GeSiP₂ in R3m, gap: HSE06, wavelength: 589, thickness: 500 by r2SCAN with independent particles and HSE06's gap, at 589 nm => refractive index at 589 nm 3.26, birefringence at 589 nm 0.296
RbCuS in P6₃/mmc, gap: HSE06, wavelength: 589, thickness: 500 by r2SCAN+rVV10 with independent particles and HSE06's gap, at 589 nm => refractive index at 589 nm 2.38, birefringence at 589 nm 0.394
β-BiI in C2/m, gap: HSE06, wavelength: 589, thickness: 500 by r2SCAN+D4 with independent particles and HSE06's gap, at 589 nm => refractive index at 589 nm 3.69, birefringence at 589 nm 0.263